{"formula": "NiIr2Sr3O9", "sg": "P6_3/mmc", "xc": "PBE+U", "magnetic moment per atom [μ_B/atom]": 0.00}
{"formula": "CrTiO2Br2", "sg": "Pmm2", "xc": "HSEsol", "magnetic moment per atom [μ_B/atom]": 0.67}
{"formula": "Co4CrTi", "sg": "F-43m", "case": "-2.25% biaxial strain parallel to (001), zero out-of-plane strain", "xc": "PW91", "magnetic moment per atom [μ_B/atom]": 1.11}
{"formula": "MnSe", "sg": "I-4m2", "case": "(110)-plane biaxial strain: -2%", "xc": "DFT-PBE", "magnetic moment per atom [μ_B/atom]": 0.00}
{"formula": "MnVAsSb", "sg": "P3m1", "case": "at 4 GPa", "xc": "DFT-r2SCAN", "magnetic moment per atom [μ_B/atom]": 1.07}
{"formula": "Ru3VB4", "sg": "P6_3/m", "xc": "DFT-PBE", "magnetic moment per atom [μ_B/atom]": 0.00}
{"formula": "Ni3Lu2Si5", "sg": "Ibam", "xc": "DFT-PBE", "magnetic moment per atom [μ_B/atom]": 0.00}
{"formula": "Sr2MnFeO6", "sg": "P4/mmm", "case": "+2.25% shear strain between [110] and [001]", "xc": "HSEsol", "magnetic moment per atom [μ_B/atom]": 0.70}
{"formula": "Mn2NdSi2", "sg": "I4/mmm", "case": "+2.25% uniaxial strain parallel to [110]", "xc": "r2SCAN+rVV10", "magnetic moment per atom [μ_B/atom]": 1.54, "observed": "unstrained Mn2NdSi2 (ThCr2Si2 type, I4/mmm): saturation moment per atom 1.03 μB (powder, 4.2 K, at 20 kOe, Faraday method)"}
{"formula": "Co2La2O3Se2", "sg": "I4/mmm", "case": "FM", "xc": "DFT (LDA)", "magnetic moment per atom [μ_B/atom]": 0.55}
{"formula": "MnBiS3", "sg": "C2/m", "case": "+2.25% biaxial strain parallel to (010), zero out-of-plane strain", "xc": "r2SCAN+rVV10", "magnetic moment per atom [μ_B/atom]": 0.00}
{"formula": "Nb2EuO6", "sg": "P4/mmm", "case": "-1% uniaxial strain parallel to [001]", "xc": "DFT-PBEsol", "magnetic moment per atom [μ_B/atom]": 0.74}